Simulation summary

compound & case & functional & remark & activation barrier from the adsorbed state [eV] & energy of the transition state with respect to the separated reactants [eV] \\
\hline
amorphous Si$_3$N$_4$ surface with 4.3 NH$_2$ nm⁻² and 4.3 NH nm⁻² & reaction N-H* + Ru(acac)3 → N-Ru(acac)2* + Hacac (Ru(acac)3 = tris(acetylacetonato)ruthenium), surface cell area 2.33 nm² & HSE06-D3(BJ)//r2SCAN+rVV10 & r2SCAN+rVV10 missed its lab check on barriers; its edge-sharing tetrahedra may be unusually reactive; one patch of a glass that a learned potential made; the slab has a lower form & 1.66 & 0.35 \\